Calculated properties

We ran r2SCAN+U on Ba₄FeNbO₈ [P2₁/c] and found that its spontaneous magnetization is 0.12 T. When Cs2LiPuAt6 [Fm-3m] is calculated with r2SCAN+rVV10, the spontaneous magnetization is 0.13 T and the DOS spin polarization at EF is 100 %. When Cr2S2ICl [Pmm2] is calculated with r2SCAN+rVV10, the spontaneous magnetization is 0.51 T. When ordered Ti₃In₀.₅Ga₀.₅ [P6̄m2] is calculated with r2SCAN, the spontaneous magnetization is 0.002 T and the DOS spin polarization at EF is 2 %. When orthorhombic YbCoO₃ is calculated with r2SCAN+U, the spontaneous magnetization is 0.23 T. When YTiCo₄ [F4̄3m] is calculated with r2SCAN, the spontaneous magnetization is 0.50 T and the DOS spin polarization at EF is -22 %. We ran r2SCAN+rVV10 on KCuInCl₆ [C2] and found that its spontaneous magnetization is 0.048 T. When CeNi₃ [P6₃/mmc] is calculated with r2SCAN, the spontaneous magnetization is 0.017 T and the DOS spin polarization at EF is 22 %. We ran r2SCAN on RbCu₂CrS₄ [Ama2] and found that its spontaneous magnetization is 0.064 T and its DOS spin polarization at EF is 100 %. We ran r2SCAN on Ba₃MgIrO₆ [R3̄c] and found that its spontaneous magnetization is 0.069 T. When KIn₂CrCl₆ [P2₁/c] is calculated with r2SCAN+U+rVV10, the spontaneous magnetization is 0.13 T. When Y3SbS [Pnma] is calculated with r2SCAN+rVV10, the spontaneous magnetization is 0.042 T and the DOS spin polarization at EF is 17 %. We ran r2SCAN on Cs₃NaCa₂F₉ [P3̄m1] and found that its spontaneous magnetization is 0.042 T and its DOS spin polarization at EF is -100 %. When RbEuCr2O8 [C2/m] is calculated with r2SCAN, the spontaneous magnetization is 0.32 T. We ran r2SCAN+rVV10 on Y₅Sb₃ [P6₃/mcm] and found that its spontaneous magnetization is 0.066 T and its DOS spin polarization at EF is -14 %. We ran r2SCAN on Ni₃Ga₂S₂ [R3̄m] and found that its spontaneous magnetization is 0.049 T and its DOS spin polarization at EF is -25 %.